First-principles data

GGA-PBEsol predicts that ordered Cs₂MgSn₀.₅Si₀.₅ [Amm2] has a ΔH_f of -0.07 eV/atom.
GGA-PBEsol predicts that a neutral F vacancy (V_{F}) (next to 1 Ni and 1 Y) in NiY₂F₈ [C2/m] (supercell of 33 atoms) has a total spin moment m_s of the cell of 5 μ_B and a largest atomic spin magnetic moment of 1.562 μ_B.